First-principles data

| Formula | Space group | Case | Method | Remark | Result | experiment |
|---|---|---|---|---|---|---|
| Sr2MnSn2O8 | C2/m | - | r²SCAN+U | without LO-TO splitting | highest zone-center phonon frequency 628 cm⁻¹ | - |
| Ca6RhAg2 | No. 189 | - | DFT-r2SCAN | - | plasma energy (a) 2.6 eV; plasma energy (c) 2.8 eV | - |
| Nb2W3Mo2 | No. 166 | - | DFT-r2SCAN | - | plasma energy (a) 6.8 eV; plasma energy (c) 6.3 eV | - |
| margarosanite (Ca2PbSi3O9) | - | at a temperature of 300 K | DFT-r2SCAN | - | lattice thermal conductivity within one 100 nm grain (a) 1.6 W/(m K); lattice thermal conductivity within one 100 nm grain (b) 1.5 W/(m K); lattice thermal conductivity within one 100 nm grain (c) 1.2 W/(m K) | - |
| orthorhombic Cu2ZnGeS4 | - | holes in the valence band | HSE06+SOC | - | highest power factor over relaxation time (300 K) 7.5 ×10¹⁰ W/(m K² s); highest power factor over relaxation time (600 K) 24 ×10¹⁰ W/(m K² s); highest power factor over relaxation time (900 K) 43 ×10¹⁰ W/(m K² s) | - |
| CsSmS2 | R-3m | - | r²SCAN+rVV10 and r²SCAN | - | electron Frohlich coupling 1.94; electron polaron binding 65 meV; electron polaron mass 0.73 m_e; hole Frohlich coupling 2.51; hole polaron binding 84 meV; hole polaron mass 1.5 m_e | - |
| RhAsS4 | C2/m | electrons | r²SCAN+SOC | The undoped crystal's own electrons and holes change the coefficient by 10 μV/K or more up to 10¹⁹ per cm³ at 900 K, and the second set's often at heavier doping and lower temperature too. Those values hang on the gap, and on giving electrons and holes the same relaxation time. r2SCAN usually makes a gap too narrow. HSE06 gives these bands a gap of 1.41 eV | highest power factor over relaxation time (300 K) 14 ×10¹⁰ W/(m K² s); highest power factor over relaxation time (600 K) 30 ×10¹⁰ W/(m K² s); highest power factor over relaxation time (900 K) 41 ×10¹⁰ W/(m K² s) | - |
| RbSeH | No. 11 | - | r²SCAN+rVV10 | - | rms displacement along one axis at 0 K (Rb) 0.059 Å; rms displacement along one axis at 0 K (H) 0.200 Å; rms displacement along one axis at 0 K (Se) 0.060 Å | - |
| CaMg3(CO3)4 | R32 | - | DFT-r2SCAN | - | mean on site force constant (Ca) 117 N/m; mean on site force constant (Mg) 165 N/m; mean on site force constant (C) 929 N/m; mean on site force constant (O) 418 N/m | - |
| Na2Ba2B10O17(OH)2 | C2 | at 600 K | DFT-r2SCAN | - | cubic forces at classical thermal displacements percent of harmonic 17; four phonon percent of heat carrying phonons scattering 28; tunnelling percent of conductivity 53 | - |
| Sr6N2Te3 | No. 167 | - | r²SCAN+rVV10 | without LO-TO splitting | highest zone-center phonon frequency 460 cm⁻¹ | - |
| Na3TlO2 | Pnma | - | DFT-r2SCAN | - | strongest Raman line 73 cm-1; strongest Raman line percent of area 13; strongest Raman line efficiency 72 ×10⁻⁹ per cm per sr; total Raman efficiency 540 ×10⁻⁹ per cm per sr; mean electronic permittivity 4.48 | - |
| Na5Nd4Si4O16F | I-4 | - | DFT-r2SCAN | - | mean phonon frequency (Na) 150 cm-1; mean phonon frequency (Nd) 151 cm-1; mean phonon frequency (Si) 594 cm-1; mean phonon frequency (O) 457 cm-1; mean phonon frequency (F) 242 cm-1 | - |
| BaCaAs2 | No. 189 | holes in the valence band | r²SCAN+SOC | The undoped crystal's own electrons and holes change the coefficient by 10 μV/K or more up to 10¹⁹ per cm³ at 300 K, up to 10²⁰ at 600 K and up to 10²⁰ at 900 K, and the second set's often at heavier doping and lower temperature too. Those values, of which some even have their sign reversed, hang on the gap, and on giving electrons and holes the same relaxation time. r2SCAN usually makes a gap too narrow. HSE06 gives these bands a gap of 0.46 eV | highest power factor over relaxation time (with a coefficient of at least 100 microvolt per K, 300 K) 3.4 ×10¹⁰ W/(m K² s) | - |
| karrooite (MgTi2O5) | No. 63 | - | DFT-r2SCAN | - | static dielectric constant 23 | static permittivity 16 (pseudobrookite type, ceramic, 293 K, at 1 MHz) |
| CaMg2CrN4 | No. 31 | holes in the valence band | HSE06+SOC | - | highest power factor over relaxation time (300 K) 16 ×10¹⁰ W/(m K² s); highest power factor over relaxation time (600 K) 33 ×10¹⁰ W/(m K² s); highest power factor over relaxation time (900 K) 39 ×10¹⁰ W/(m K² s) | - |